When C substituting for O, with H added, near the a-Al2O3/a-In3GaZn2O8 interface (2.3 Å into the amorphous In3GaZn2O8 from interface 1) is calculated with HSE06 (remark: one site in one model; a metastable level; the glass itself may hold the carrier; includes a wider rearrangement of the stack; its depth differs with its charge; this method missed its lab check), the Fermi level above the amorphous In3GaZn2O8 VBM at which charge states +2 and +1 have equal formation energy is 1.68 eV.
We ran r2SCAN on C substituting for O, with H added, near the a-HfO2/a-In3GaZn2O8 interface (2.5 Å into the amorphous In3GaZn2O8 from interface 1) (remark: one site in one model; one charge is only metastable; the glass itself may hold the carrier; the passivant doesn't stay bonded at the defect; includes a wider rearrangement of the stack; its depth differs with its charge; the same calculation in HSE06 missed its lab check) and found that its Fermi level above the amorphous In3GaZn2O8 VBM at which charge states +7 and +5 have equal formation energy is 1.33 eV, its Fermi level above the amorphous In3GaZn2O8 VBM at which charge states +5 and +3 have equal formation energy is 1.50 eV, its Fermi level above the amorphous In3GaZn2O8 VBM at which charge states +4 and +3 have equal formation energy is -0.43 eV and its Fermi level above the amorphous In3GaZn2O8 VBM at which charge states +3 and -1 have equal formation energy is 1.68 eV.